MgZnO2 (P-3m1), -0.5% uniaxial strain along [0001]; DFT (PBEsol) (remark: without LO-TO splitting); top zone-centre optical mode 646 1/cm
CoAu2CuSn2 (Immm), -0.75% uniaxial strain along [100]; PET-OMat-S (machine-learned potential) (remark: not the ground state; without LO-TO splitting); top zone-centre optical mode 186 1/cm
Nb2Mn (I4/mcm); MACE-MPA-0 (machine-learned potential) (remark: without LO-TO splitting); top zone-centre optical mode 249 1/cm
CsPSSe2 (Immm), -1.6% uniaxial strain along [100]; DFT (PBEsol) (remark: without LO-TO splitting); top zone-centre optical mode 509 1/cm